Calculated properties

When the reaction O-H* + HfI4 → O-HfI3* + HI at a full inhibitor layer of trimethoxy(propyl)silane (bound by Si(nPr)(OMe)3 + H* → SiC5H13O2* + CH4O; 2.8 per nm²), less one molecule per cell, on amorphous SiO2 with 4.1 OH per nm² (1.45 nm² cell, gas at 10 Pa) is calculated with transition-state theory on HSE06-D3(BJ)//r2SCAN+rVV10 (remark: not checked against measurements; one patch of a glass that a learned potential made; the slab has a lower form; with estimated vibrations), the Arrhenius activation energy of the reaction from the adsorbed state at 250 °C is 0.46 eV, the log k (base 10, k in s⁻¹) for the surface reaction from the adsorbed state at 250 °C is 8.7, the log k$_{b}$ (base 10, backward reaction, s⁻¹) at 250 °C is 8.8, the log10 of the desorption rate constant of the gaseous product in s⁻¹ at 250 °C is 11.8 and the log10 of the reactive sticking coefficient at 250 °C is 0.0.